First-principles data

According to r2SCANh, Pb2Zn2SeTe3 (P-4m2) has a calculated minimum direct energy gap of 1.515 eV and a median ħω of optical transitions of 4.126 eV.
At the HSEsol level, orthorhombic Zr2LaKO6 (Amm2) shows a calculated minimum direct energy gap of 5.073 eV.
According to rev-vdW-DF2, rhombohedral ordered Hf0.75Zr0.25S2 (R-3m) has a calculated minimum direct energy gap of 0.827 eV.
At the hybrid DFT (HSE06) level, LiNaBi2S4 (P2/m) shows a calculated minimum direct energy gap of 2.160 eV.
At the DFT (r2SCAN) level, orthorhombic InB3N4 (Amm2) ((010) in-plane biaxial strain of +0.75%) shows a calculated minimum direct energy gap of 1.069 eV.
According to DD-r2SCANH, triclinic C3H6N8O6 (P-1) (pressurized to 2 GPa) has a calculated minimum direct energy gap of 4.433 eV.
According to hybrid DFT (HSE06), AlGaP2Te4Se4 (P1) (+0.5% uniaxial strain along [100]) has a calculated minimum direct energy gap of 1.495 eV, a strain energy of 0.095 meV/atom and a uniaxial stress (tension positive) of 0.204 GPa.
According to TASK, monoclinic Sn2HfS5Se (Cm) has a calculated minimum direct energy gap of 1.892 eV.